## ordered Mg1.5Zn0.5SiO4 [Cm]
HSE06 results
calculated band gap: 5.68 eV

## MgLiAgTiSe4 [I-4]
HSE06 results
calculated band gap: 2.24 eV

## TaZrC2 [Pmmn]
HSE06 results
calculated band gap: 0.00 eV

## ordered HgSe0.8Te0.2 [R-3m]
HSE06 results
calculated band gap: 0.00 eV